{"formula": "β-Si3N4(10-10) with 4.5 NH2 and 4.5 NH per nm²", "case": "surface N atom (bonded to 2 H and Si, and to Si of the adsorbate; donating an H bond to N; level with the adsorbate-free surface's top heavy atom; one of 2 alike) beside intact adsorbed SiH2Cl2, coverage 0.76 per nm²", "xc": "r2SCAN ΔSCF on r2SCAN+rVV10 geometries", "remark": "its lab check passed, but had no case like this", "N 1s binding energy (referenced to the vacuum level of the adsorbate-free surface, calibrated to one measured line) [eV]": 403.41, "N 1s relative binding energy (substrate line set to zero) [eV]": 2.06, "N 1s CLS in the initial-state approximation, relative to the substrate peak [eV]": 1.40, "final-state (screening) contribution to the N 1s binding energy shift from the substrate line [eV]": 0.66}
{"formula": "clean (101)-oriented anatase-type TiO2 surface", "case": "N atom (bonded to 2 H and C, and to Ti of the surface) of intact adsorbed aniline, adsorbed at an areal density of 0.86/nm²", "xc": "r2SCAN ΔSCF on r2SCAN+rVV10 geometries", "N 1s binding energy (referenced to the vacuum level of the adsorbate-free surface, calibrated to one measured line) [eV]": 405.68}
{"formula": "bare Ta(110)", "case": "N atom (in C2H6N; bonded to 2 C, and to 2 Ta of the surface) of the adsorbed product of the step Hf(NMe2)4 → Hf(NMe2)3* + NMe2*, coverage 0.81 per nm²", "xc": "PBEsol ΔSCF on r2SCAN+rVV10 geometries", "remark": "its lab check passed, but had no case like this; the product may have lower forms", "N 1s core-level binding energy relative to EF (calibrated against one experimental peak) [eV]": 398.74}
{"formula": "Cu2O(111) (clean surface)", "case": "N atom (bonded to 2 C and Si, and to Cu of the surface) of intact adsorbed SiMe2(NMe2)2, adsorbed at an areal density of 0.81/nm²", "xc": "PBEsol ΔSCF on r2SCAN+rVV10 geometries", "remark": "its lab check passed, but had no case like this; another termination may be more stable; the surface is metastable, as it has a lower form", "N 1s binding energy (referenced to the vacuum level of the adsorbate-free surface, calibrated to one measured line) [eV]": 405.05}
{"formula": "HfO2(001) (monoclinic, aminated, 3.8 bridging NH2 + 3.8 bridging OH per nm²)", "case": "surface N atom (bonded to 2 H, and to C of the adsorbate; donating an H bond to O; 1.7 Å above the adsorbate-free surface's top heavy atom) beside reacted CoCp(CO)2 (turned into C7H7CoNO2 (with NH2 from the slab, on Hf)), adsorbed at an areal density of 0.95/nm²", "xc": "r2SCAN ΔSCF on r2SCAN+rVV10 geometries", "remark": "its lab check passed, but had no case like this; the surface is metastable, as it has a lower form; other products may be lower; less sure, as electrons probably drifted into a level that the hole pulls down", "N 1s binding energy (referenced to the vacuum level of the adsorbate-free surface, calibrated to one measured line) [eV]": 404.38}
{"formula": "clean W(110) surface", "case": "N atom (bonded to 2 C and Si, and to W of the surface) of intact adsorbed trimethyl(pyrrolidino)silane, adsorbed at an areal density of 0.88/nm²", "xc": "r2SCAN ΔSCF on r2SCAN+rVV10 geometries", "remark": "its lab check passed, but had no case like this", "N 1s core-level binding energy relative to EF (calibrated against one experimental peak) [eV]": 399.33}
{"formula": "bare Si(100) p(2×2) surface with tilted dimers", "case": "N atom (bonded to 2 C and Hf; one of 2 alike) of intact adsorbed Hf(NEtMe)4, adsorbed at an areal density of 0.42/nm²", "xc": "r2SCAN ΔSCF on r2SCAN+rVV10 geometries", "remark": "its lab check passed, but had no case like this", "N 1s binding energy (referenced to the vacuum level of the adsorbate-free surface, calibrated to one measured line) [eV]": 402.98}
{"formula": "clean Al(111) surface", "case": "N atom (bonded to 2 C and Zr, and to Al of the surface; one of 2 alike) of intact adsorbed Zr(NMe2)4, adsorbed at an areal density of 0.91/nm²", "xc": "RPBE ΔSCF on r2SCAN+rVV10 geometries", "remark": "its lab check passed, but had no case like this", "N 1s core-level binding energy relative to EF (calibrated against one experimental peak) [eV]": 398.62}
{"formula": "clean Mo(110) surface", "case": "N atom (in C8H20N2Si; bonded to 2 C and Si) of reacted SiH2(NEt2)2 (split into C8H21N2Si (on Mo) and H (on Mo)), adsorbed at an areal density of 0.65/nm²", "xc": "RPBE ΔSCF on r2SCAN+rVV10 geometries", "remark": "its lab check passed, but had no case like this; other products may be lower", "N 1s core-level binding energy relative to EF (calibrated against one experimental peak) [eV]": 398.20}
{"formula": "GaAs(110) (clean surface)", "case": "N atom (bonded to 2 C and Si; one of 2 alike) of intact adsorbed SiH(NMe2)3, adsorbed at an areal density of 0.74/nm²", "xc": "HSE06 ΔSCF on r2SCAN+rVV10 geometries", "remark": "its lab check passed, but had no case like this", "N 1s binding energy (referenced to the vacuum level of the adsorbate-free surface, calibrated to one measured line) [eV]": 404.00}
{"formula": "bilayer model 2 of a-SiO2 on top of a-InGaZnO4", "case": "added N atom (bonded to 1 Si at 1.68 Å, 1 Zn at 1.91 Å and 1 In at 2.03 Å; 0.6 Å into the amorphous InGaZnO4 from the interface) at an O vacancy with 2 N in place of 2 O beside it (charge 0; 1.3 Å into the amorphous InGaZnO4 from the interface) in a stack", "xc": "PBEsol ΔSCF on HSE06 geometries", "remark": "atoms' shifts narrowly missed their lab check; one small model of the interface; includes a wider rearrangement of the stack; atoms move off their sites", "N 1s BE vs. amorphous InGaZnO4 VBM (calibrated to one measured line) [eV]": 395.07}
{"formula": "OH-terminated amorphous Al2O3 (7.2 OH nm⁻²)", "case": "N atom (in C12H33N4Zr; bonded to H, 2 C and Zr; donating an H bond to O) of reacted Zr(NEtMe)4 (turned into C12H33N4Zr (with H from the slab, on O)), adsorbed at an areal density of 0.45/nm²", "xc": "PBEsol ΔSCF on r2SCAN+rVV10 geometries", "remark": "its lab check passed, but had no case like this; one small patch, and a learned potential made the glass; the surface is metastable, as it has a lower form; other products may be lower", "N 1s binding energy (referenced to the vacuum level of the adsorbate-free surface, calibrated to one measured line) [eV]": 404.65}
{"formula": "Si0.5Ge0.5(100)-(2×1), with one H on each dimer atom", "case": "N atom (in C6H18AlN3; bonded to 2 C and Al, and to Si of the surface) of reacted Al(NMe2)3 (inserted into a surface Ge-Si bond), coverage 0.82 per nm²", "xc": "HSE06 ΔSCF on r2SCAN+rVV10 geometries", "remark": "its lab check passed, but had no case like this; one random arrangement of the alloy; other products may be lower", "N 1s binding energy (referenced to the vacuum level of the adsorbate-free surface, calibrated to one measured line) [eV]": 404.47}
{"formula": "α-cristobalite SiO2(101) with 4.9 OCH3 per nm²", "case": "N atom (in C2H6N; bonded to 2 C, and to C of the surface) of reacted SiMe3(NMe2) (split into C3H9Si (on O) and C3H9N (with CH3 from the slab, with no bond to the surface)), coverage 0.61 per nm²", "xc": "PBEsol ΔSCF on r2SCAN+rVV10 geometries", "remark": "its lab check passed, but had no case like this; other products may be lower", "N 1s binding energy (referenced to the vacuum level of the adsorbate-free surface, calibrated to one measured line) [eV]": 404.02}
{"formula": "bare Ni(111)", "case": "N atom (in C6H18N3Ti; bonded to 2 C and Ti; one of 2 alike) of the adsorbed product of the step Ti(NMe2)4 → Ti(NMe2)3* + NMe2*, coverage 1.20 per nm²", "xc": "r2SCAN ΔSCF on r2SCAN+rVV10 geometries", "remark": "its lab check passed, but had no case like this; the product may have lower forms; the hole is probably overscreened in this small cell", "N 1s core-level binding energy relative to EF (calibrated against one experimental peak) [eV]": 397.86}
{"formula": "OH-terminated m-ZrO2(-111) (4.5 bridging OH nm⁻²)", "case": "N atom (bonded to 2 C and Hf, and to Zr of the surface; one of 2 alike) of intact adsorbed Hf(NEtMe)4, adsorbed at an areal density of 0.75/nm²", "xc": "HSE06 ΔSCF on r2SCAN+rVV10 geometries", "remark": "its lab check passed, but had no case like this; at best metastable, as a reacted form is lower; a bond of the surface opens", "N 1s binding energy (referenced to the vacuum level of the adsorbate-free surface, calibrated to one measured line) [eV]": 402.23}